Simulation summary

decomposition of adsorbed CC(CF₃)O to adsorbed CF₃CO and adsorbed atomic carbon on the Ru(0001) surface
functional: rev-vdW-DF2
carbon–carbon distance in the transition structure (bond being broken): 2.00 Å
rigid-slab imaginary frequency at the first-order saddle point, given as a positive number: 262 cm⁻¹
net charge on the adsorbate at the saddle point (Bader partitioning): -1.04 e
ZPVE correction to the forward barrier height: -0.04 eV

ring-opening step cyclo[C(CHC)CCCHCH]* -> CCHCHC(C)CHC* on the Rh(211) surface
functional: rev-vdW-DF2
carbon–carbon distance in the transition structure (bond being broken): 1.86 Å
rigid-slab imaginary frequency at the first-order saddle point, given as a positive number: 137 cm⁻¹
net charge on the adsorbate at the saddle point (Bader partitioning): -0.97 e
ZPVE correction to the forward barrier height: -0.09 eV

the reaction cyclo[CCCHCHCHCH]* → CHCHCHCHCC* on Mo(111)
functional: rev-vdW-DF2
carbon–carbon distance in the transition structure (bond being broken): 2.02 Å
rigid-slab imaginary frequency at the first-order saddle point, given as a positive number: 381 cm⁻¹
net charge on the adsorbate at the saddle point (Bader partitioning): -1.98 e
ZPVE correction to the forward barrier height: -0.08 eV

scission of surface-bound CH₃C(O)₂CHC(CH₃)O into surface-bound CH₃C(CH)O and CH₃C(O)O on Ir(111)
functional: rev-vdW-DF2
carbon–carbon distance in the transition structure (bond being broken): 1.95 Å
rigid-slab imaginary frequency at the first-order saddle point, given as a positive number: 439 cm⁻¹
net charge on the adsorbate at the saddle point (Bader partitioning): -0.96 e
ZPVE correction to the forward barrier height: -0.04 eV